When tetragonal Co₄Ge₂K [I4/mcm, #140] is calculated with PBE, the heat of formation is 0.08 eV per atom.
When monoclinic PdPtSi₄Ti₂ [Pm, #6] is calculated with r²SCAN, the heat of formation is -0.50 eV per atom.
We ran LDA on tetragonal Cu₃NbTi [I4mm, #107] (remark: doubtful: it includes the strain energy of another functional's geometry) and found that its heat of formation is 0.04 eV per atom.
We ran rev-vdW-DF2 on rhombohedral InPbTe [R-3m, #166] and found that its heat of formation is -0.03 eV per atom.
When tetragonal ordered GeS₀.₅Se₀.₅ [P4/nmm, #129] is calculated with optB86b-vdW (remark: doubtful: it includes the strain energy of another functional's geometry), the heat of formation is -0.28 eV per atom.
When trigonal Al₃In₃N₄P₂ [P3m1, #156] is calculated with PET-OMAD-S (machine-learned potential), the heat of formation is -0.36 eV per atom.
We ran LDA on cubic AgCl₆K₂Lu [Fm-3m, #225] and found that its heat of formation is -1.92 eV per atom.
When orthorhombic N₃NbTi₂ [Cmmm, #65] is calculated with vdW-DF-cx, the heat of formation is -1.93 eV per atom.
When orthorhombic Ag₆GaSb [Pmm2, #25] is calculated with LDA (remark: doubtful: it includes the strain energy of another functional's geometry), the heat of formation is 0.01 eV per atom.
When Mn2AlP2 [Cmmm] is calculated with PBEsol (remark: doubtful: it includes the strain energy of another functional's geometry), the heat of formation is -0.01 eV per atom.
We ran PBEsol on cubic P₂Zn₃ [Pn-3m, #224] and found that its heat of formation is 0.00 eV per atom. In experiments on P2Zn3 (tetragonal, P42/nmc), the formation enthalpy is -159 kJ/mol (298 K).
We ran PBE on cubic S₆WZn₃ [Fm-3m, #225] and found that its heat of formation is 0.25 eV per atom.
We ran PET-MAD-S 1.6+D3(BJ) (machine-learned potential) on trigonal HfIP [P3m1, #156] and found that its heat of formation is -1.05 eV per atom.
We ran TPSS on monoclinic Ag₃Au₃Sn₂ [Pm, #6] (remark: doubtful: it includes the strain energy of another functional's geometry) and found that its heat of formation is -0.08 eV per atom.
We ran r²SCAN on tetragonal Al₂LuO₆Sc [I-42m, #121] and found that its heat of formation is -3.46 eV per atom.
We ran rev-vdW-DF2 on rhombohedral C₄GeSi₃Zr₂ [R3m, #160] and found that its heat of formation is -0.04 eV per atom.
We ran SevenNet-0 (machine-learned potential) on orthorhombic Ba₂NbO₆Ru [Pmmm, #47] and found that its heat of formation is -2.36 eV per atom.
When orthorhombic Ir₂O₈RuTa [Cmm2, #35] is calculated with LAK (remark: doubtful: it includes the strain energy of another functional's geometry), the heat of formation is -1.69 eV per atom.
When Rb6SbPTe8 [Amm2] is calculated with PET-OMat-S (machine-learned potential), the heat of formation is -0.64 eV per atom.
When cubic AsPSb₂ [P2₁3, #198] is calculated with PBE, the heat of formation is 0.28 eV per atom.
We ran PBEsol on a nanosheet of Bi₂InS₉Sb₃ and found that its heat of formation is -0.33 eV per atom.
When GePS3 [Pc] is calculated with vdW-DF2 (remark: doubtful: it includes the strain energy of another functional's geometry), the heat of formation is -0.42 eV per atom.
We ran LAK on Sc2GaAlO6 [Cm] (remark: doubtful: it includes the strain energy of another functional's geometry) and found that its heat of formation is -3.17 eV per atom.
When monoclinic Mo₂S₇SeW₂ [Pm, #6] is calculated with PBE+D3(BJ), the heat of formation is -0.95 eV per atom.
When hexagonal MoSSe [P-6m2, #187] (P-6m2 order with 35% unlike pairs) is calculated with PET-OMat-S+D3(BJ) (machine-learned potential), the heat of formation is -0.84 eV per atom.
When tetragonal AgCl₈CuIn₂ [P-4, #81] is calculated with PBE, the heat of formation is -0.89 eV per atom.
When trigonal F₁₂PtRb₄Ti [P-3m1, #164] is calculated with PET-MAD-S 1.6+D3(BJ) (machine-learned potential), the heat of formation is -3.01 eV per atom.
When InGaNAs [Pmm2] is calculated with PBE, the heat of formation is 0.03 eV per atom.
We ran PBE on cubic ordered AgCl₀.₅Br₀.₅ [Fd-3m, #227] and found that its heat of formation is -0.41 eV per atom.
We ran PBE on tetragonal BaNb₂O₆Pb [P4/mmm, #123] and found that its heat of formation is -2.41 eV per atom.
When rhombohedral SbScSe₂Te [R3m, #160] is calculated with PBE+D3(BJ), the heat of formation is -0.82 eV per atom.
We ran SevenNet-l3i5 (machine-learned potential) on monoclinic NiPdSi₂ [P2₁/m, #11] and found that its heat of formation is -0.50 eV per atom.